Simulation summary

According to r2SCAN, cubic Hg1 I1 In1 [F-43m] has a volume of 40.7 Å³/atom.
At the PBEsol+U level, monoclinic lead metatantalate [C2/m] shows a volume of 14.7 Å³/atom.
At the r2SCAN level, NiAuIn [Imma] (+3% uniaxial strain along [010]) shows a volume of 18.5 Å³/atom.
At the rVV10 level, HfSe2BrCl [P1] shows a volume of 26.9 Å³/atom.